HSE06 gives Cd2CuC10N4O8H14Cl4 [P-1] (remark: doubtful: two programs disagree under PBEsol) a theoretical band gap Eg of 4.0 eV. GGA-PBEsol predicts that HfCo4Ge6 [I-42m] (+0.5% uniaxial strain along [110]) has a volume of 15 Å^3/atom.